First-principles data

MgCdZn2O4 (P3m1) by MACE-MPA-0 (machine-learned potential) => frequency of the lowest Γ-point optical mode (negative values denote imaginary frequencies) 51.78 cm-1
LaPd2Al2 (P4/nmm) by DFT (PBE) => electronic DOS in a window of about ±0.2 eV centered on the Fermi energy 0.761 states/eV per atom
SnO (Pmn21), sheet, 1 layer by r²SCAN+rVV10 (remark: doubtful) => unit-cell edge length b 3.959 Å
Mg3ZnS4 (Pm-3m) by DFT (PBEsol) => a-axis length 5.140 Å, density 3.259 g/cm^3, mean nearest-neighbour distance 2.570 Å, mean interatomic distance between sulfur and its 6 nearest neighbouring atoms 2.570 Å
Al2SeS (Pmn21), (100) surface, 11.2 Å film by DFT (r2SCAN) => ionization energy 5.49 eV
titanium monosulfide, thin film exposing the (11-20) face, about 11 Å thick, with Se for the outermost S by PW91 => work function Φ 3.77 eV
IrLaP (#109), (110) facet, 4.4 Å film by optB88-vdW => work function Φ 3.14 eV
TiTaC2 (#123), (110) facet, 10.9 Å film by DFT (PBEsol) => mean nearest-neighbour distance 2.119 Å, z_max − z_min of the slab's atomic positions 8.829 Å, smallest interatomic separation 2.047 Å
ordered Ga0.5Al0.5N (#156), neutral vacancy on the Ga sublattice (V_Ga), 36-atom cell, from the pure elements by DFT (PBEsol) (remark: doubtful) => formation energy 7.80 eV
GaAl2In3N6 (#12) by DFT (PBE) => mean interatomic distance between aluminum and its 6 nearest neighbouring atoms 2.115 Å, mean interatomic distance between gallium and its 6 nearest neighbouring atoms 2.164 Å
Bi2Mg2Eu (#164) by PET-OMat-S (machine-learned potential) => E_f -0.55 eV/atom
rock-salt aluminum arsenide (#225), (001) facet, 7.9 Å film by r²SCAN+D4 => work function Φ 4.95 eV